| Formula | Space group | System | Theory | Remark | Result |
|---|---|---|---|---|---|
| beryllium selenide | P4/nmm | Sb(Se) defect, 1 in 16 | r²SCAN+D4 | - | total spin moment m_s of the cell 1 μ_B; maximum spin magnetic moment on a single atom 0.212 μ_B |
| SnSi11 | C222 | neutral Sn(Si) defect (site 2 of 5), 48-atom cell, Si-rich | r²SCAN | - | formation energy E_f -0.13 eV |
| ordered In0.5Al0.5P0.25Sb0.75 | Cm | (010) surface, 4.4 Å film | HSE | - | surface energy σ 0.44 J/m^2 |
| NiPt2Ag2Fe5 | Pmm2 | - | GGA-PBEsol | doubtful: the cell and its end members may not have kept one structure | formation energy referenced to the Pmmm phases of Fe5Pt4Ni and Fe5Ag4Ni -15.28 meV per atom |
| ordered In0.5Ga0.5S | I4/mcm | - | GGA-PBEsol | - | enthalpy of formation -0.54 eV per atom |
| AuYSi | P6_3/mmc | Ga(Si) defect, 1 in 8 | r²SCAN+SOC | - | density of states N(E) averaged over approximately E_F ± 0.4 eV 0.421 states/eV per atom |
| ordered Cd2Zr0.25Ti0.75O4 | P2 | - | vdW-DF-cx | doubtful: it includes the strain energy of another functional's geometry | enthalpy of formation -2.24 eV per atom |
| HgLi2SiSe4 | I-42m | neutral Hg(Si) defect, 32-atom cell, from the pure elements | r²SCAN | - | formation energy E_f 3.44 eV |
| LaZnGe | I-4m2 | - | r²SCAN | - | atomic volume 23.1 A^3/atom |
| BiAg2LiRb3Sb | Pm | - | HSE | - | formation energy referenced to the Pm phases of Rb3LiAg2Bi2 and Rb3LiAg2Sb2 0.394 meV per atom |
| Cu6Ni6La | C2/m | neutral V(Cu) defect (site 2 of 3), 26-atom cell | DFT-LDA | - | density of states N(E) averaged over approximately E_F ± 0.4 eV 0.918 states/eV per atom |
| MgCa2PAs | Cmc2_1 | neutral V(As) defect, 30-atom cell, from the pure elements | MACE-MPA-0 (machine-learned potential) | - | formation energy E_f 3.39 eV |
| MoNbTaP3 | P3m1 | - | TASK | - | density of states N(E) averaged over approximately E_F ± 0.4 eV 0.327 states/eV per atom |
| KInW2O8 | P-3m1 | - | CAM-B3LYP | - | calculated largest eigenvalue gap in the neighborhood of the Fermi level 9.458 eV; calculated E_gap (HOMO-LUMO) 9.458 eV |
| UCs2I6 | P-3m1 | (10-10) surface, 14.3 Å film | GGA-PBEsol | doubtful | density of states N(E) averaged over approximately E_F ± 0.2 eV 1.270 states/eV per atom; spin polarisation in the vicinity of the Fermi level 100 % |
| NiAs-type titanium(II) sulfide | - | - | optB86b-vdW | - | density of states N(E) averaged over approximately E_F ± 0.2 eV 0.645 states/eV per atom; Fermi-surface average of v_F 2.677 10⁵ m/s |